Computed values

Ge(i) in c-Si (charge +1, spin 1/2, about C3v symmetry, nucleus: Si with 4 Si at 2.35 to 2.36 Å, 4.51 Å from the atom with the most spin, mean of 3 alike) was studied in PBEsol on HSE06 geometries (remark: this charge is never the stable one; probably depends on the cell's size; the isotropic part lacks core polarization), where its isotropic HFCC of ²⁹Si equals -56.9 MHz and its anisotropic part b of the silicon-29 hyperfine interaction (where A∥ = a + 2b) equals -0.88 MHz.
Within HSE06, Ti6O [P-31m, No. 162] (structure optimized with r2SCAN) is found to have a ballistic conductance per unit area across the (0001) plane of 0.486 ×10¹⁵ S/m², a ballistic conductance per unit area across the (10-10) plane of 0.302 ×10¹⁵ S/m², a ballistic conductance per unit area across the (11-20) plane of 0.304 ×10¹⁵ S/m² and a ballistic conductance per unit area across the (10-11) plane of 0.441 ×10¹⁵ S/m².
Si-doped GaN (P63mc, 6.25% of Ga sites substituted, 2.7×10²¹ cm⁻³) (neutral dopants in a periodic supercell, undoped r2SCAN lattice parameters, without SOC) was studied in HSE06 on r2SCAN geometries (remark: this method missed its lab check; the Fermi level is uncertain), where its height of the Fermi level above the valence band top equals 4.843 eV and its optical band gap widening equals 1.983 eV.
Within r2SCAN+rVV10, antipolar orthorhombic ZrO2 (Pbca) with 12.5 cat.% Gd, 6.25 cat.% Si and charge-compensating oxygen vacancies (3.12% of O sites) (zero stress, one Zr26Gd4Si2O62 special quasirandom structure (SQS)) (remark: not checked against measurements; the polar phase is strongly distorted) is found to have an energy difference from the polar Pca2_1 phase, E − E(Pca2_1) of -0.5 meV per formula unit.
Within HSE06 on r2SCAN+rVV10 geometries, Y in place of Hf at the head-to-tail 90° domain wall on (011) in polar orthorhombic (Pca21) HfO2 (a twin that exchanges b and c, by the operation (a,c,b), charge -1, defect at (0, 0, 0) of the non-polar parent's cell, one defect per 74 Å² of wall, wall moving with oxygen staying in its cation tetrahedron) (remark: not checked against measurements) is found to have a barrier to domain-wall motion in the defect-free reference, same wall area of 0.060 eV.
the gas-phase dissociation Se(iPr)2 → Se(iPr) + iPr was studied in ωB97M-V//ωB97X-D3(BJ) (remark: not checked against measurements), where its BDE(0 K) equals 2.50 eV.
Within binary-encounter-Bethe (BEB) theory on Hartree-Fock orbitals with an ωB97M-V threshold, gaseous AlH(NMe2) (name: (dimethylamido)hydridoaluminium) (remark: not checked against measurements) is found to have a total electron ionization cross section at 8 eV of 0.138 Å², a total electron ionization cross section at 10 eV of 0.672 Å², a total electron ionization cross section at 12 eV of 1.34 Å², a total electron ionization cross section at 15 eV of 2.57 Å², a total electron ionization cross section at 20 eV of 5.10 Å² and a total electron ionization cross section at 30 eV of 8.58 Å².
the intermediate of the NbO(OH)2-ONbO(OH)2 + HF reaction (Nb2O5 cluster model, Nb–O cleavage, in water) (3 further explicit waters, etchant at 1 mol/L, a path on which the metal first binds the new group; at this point: with the bond whole and a new group other than water on the metal) was studied in ωB97M-V/SMD//B3LYP-D4, where its Nb-O WBO (bond to leaving group) equals 0.60, its IAO net charge q(Nb) of the central atom equals 1.88 e, its leaving-oxygen IAO charge equals -0.85 e and its new-bond Nb–F Wiberg index equals 0.63.
Within binary-encounter-Bethe (BEB) theory on Hartree-Fock orbitals with an ωB97M-V threshold, gaseous C2F3Br (name: bromotrifluoroethylene) (remark: not checked against measurements) is found to have a total electron ionization cross section at 70 eV of 8.87 Å², a total electron ionization cross section at 100 eV of 9.12 Å², a total electron ionization cross section at 200 eV of 7.87 Å², a total electron ionization cross section at 500 eV of 4.96 Å² and a total electron ionization cross section at 1000 eV of 3.11 Å².
gaseous WClBr3 (name: tribromochlorotungsten) was studied in ωB97X-D3(BJ), where its stockholder (Hirshfeld) charge on W equals 0.39 e, its stockholder (Hirshfeld) charge on Cl equals -0.11 e, its per-atom Br Hirshfeld charge equals -0.09 e, its Hirshfeld spin population ρ_spin(W) equals 1.49, its Hirshfeld spin population ρ_spin(Cl) equals 0.12 and its Hirshfeld spin population per Br atom equals 0.13.
Within r²SCAN, a Si dangling bond (backed by three Si, a centre of the Pb family) with added H near the interface of SiO2 on Si(110) (0.8 Å into the Si from interface 2) (remark: one site in one model; this method missed its lab check) is found to have a Si-H bond length, charge state 0 of 1.480 Å, a harmonic Si-H stretch wavenumber, charge state 0 of 2246 cm⁻¹, an anharmonic Si-H stretch wavenumber, charge state 0 of 2183 cm⁻¹, a harmonic Si-D bond-stretching wavenumber, charge state q = 0 of 1616 cm⁻¹ and an anharmonic ν(Si-D), q = 0 of 1583 cm⁻¹.
Within PBEsol on HSE06 geometries, O(i) in o-HfO2 [Pca21, No. 29] (charge -1, spin 1/2, about C1 symmetry, nucleus: Hf with 8 O at 2.05 to 2.32 Å, 4.31 Å from the atom with the most spin) (remark: this charge is never the stable one; the electron may be partly the host's own; the isotropic part lacks core polarization) is found to have an A_iso(¹⁷⁷Hf) of 8.46 MHz and a dipolar ¹⁷⁷Hf hyperfine coupling constant T (A∥ = a_iso + 2T) of 4.14 MHz.
Within DD-PBE0, F interstitial in amorphous InGaZnO4 (cooling rate 270 K/ps) (fluoride site at q = -1, bond lengths F–Zn 2.04 Å and F–In 2.15 Å, E_F at the CBM, referenced to ½F2) (remark: a learned potential made the glass; not checked against measurements; one site in one model) is found to have an E_f (q = -1) of -3.99 eV.
Within r2SCAN+rVV10, an inhibitor layer of thiophene (bound by thiophene → C4H4S*) on clean Mo(110) surface (lateral cell area 1.54 nm², 0.7 molecules per square nanometre) is found to have a van der Waals surface coverage of 0.21, a maximum opening diameter of 9.1 Å and a mean top-atom height of the adsorbed molecules above the surface of 2.9 Å.
Within r2SCAN+rVV10, Ti(NMe2)4 adsorbed on β-Si3N4(0001) with 6.0 OH and 6.0 NH per nm² (coverage 0.67 per nm², intact) (remark: the surface is metastable, as it has a lower form; at best metastable, as a reacted form is lower in r2SCAN+rVV10) is found to have a length of the shortest O-H···N H-bond, measured from the surface H atom to the acceptor of 1.58 Å, a largest Ti-N bond length change, adsorbed minus free molecule of 0.083 Å, a largest C-N bond length change, adsorbed minus free molecule of 0.021 Å and a largest C-H bond length change, adsorbed minus free molecule of -0.010 Å.
dissociative ionization of gas-phase InH2F by electron impact to give InH2⁺ + F + 2e⁻ was studied in r2SCAN-D4//ωB97X-D3(BJ) (remark: not checked against measurements), where its thermodynamic energy threshold E_thr at 0 K equals 11.85 eV.